{"formula": "zinc-blende CdTe", "sg": "F-43m", "case": "interstitial Ru", "xc": "r2SCAN+rVV10", "closest ruthenium–tellurium distance, charge state +1 [Å]": 2.81, "closest ruthenium–cadmium distance, charge state 0 [Å]": 2.63}